Within LDA, an antiparallel HfSe2/GaSe heterobilayer with AbbA AcB stacking (HfSe2 on top) (site letters run upward, cations lowercase and anions uppercase, layers constrained to equal in-plane lattice constants) (remark: not checked against measurements) is found to have a sliding energy relative to the AbbA BaC registry of 50.64 meV per unit cell, a vertical distance between the nearest atomic planes of adjacent layers of 3.649 angstrom and an electrostatic potential difference (vacuum above minus vacuum below) of -158.1 mV.
an antiparallel bilayer of PtS2 on GaS midway between AbbA BaC and AbbA CbA stacking (site letters run upward, cations lowercase and anions uppercase, layers constrained to equal in-plane lattice constants) was studied in rev-vdW-DF2 (remark: not checked against measurements; sensitive to the choice of valence shells), where its sliding energy relative to the AbbA BaC registry equals 12.24 meV per unit cell and its vertical distance between the nearest atomic planes of adjacent layers equals 3.122 angstrom.
an antiparallel SnSe2/GaSe heterobilayer with AbbA AcB stacking (SnSe2 on top) (site letters run upward, cations lowercase and anions uppercase, layers constrained to equal in-plane lattice constants) was studied in r²SCAN+rVV10 (remark: not checked against measurements), where its sliding energy relative to the AbbA BaC registry equals 71.24 meV per unit cell, its vertical distance between the nearest atomic planes of adjacent layers equals 3.912 angstrom and its electrostatic potential difference (vacuum above minus vacuum below) equals -31.9 mV.
Within LDA, an antiparallel bilayer of CdI2-type PbCl2 on InSe in AbbA CbA stacking (site letters run upward, cations lowercase and anions uppercase, layers constrained to equal in-plane lattice constants) (remark: not checked against measurements) is found to have a sliding energy relative to the AbbA BaC registry of 0.79 meV per unit cell, a vertical distance between the nearest atomic planes of adjacent layers of 2.760 angstrom, an electrostatic potential difference (vacuum above minus vacuum below) of 103.2 mV, an interlayer shear frequency ωS in the rigid-layer model of 15.5 cm-1 and a LB mode frequency (rigid-layer approximation) of 24.7 cm-1.
an antiparallel CdBr2/InSe heterobilayer with AbbA AcB stacking (CdBr2 on top) (site letters run upward, cations lowercase and anions uppercase, layers constrained to equal in-plane lattice constants) was studied in HSE06-D3(BJ) on r²SCAN+rVV10 geometries (remark: not checked against measurements; sensitive to the layer spacing, which this method didn't relax), where its sliding energy relative to the AbbA BaC registry equals 100.11 meV per unit cell.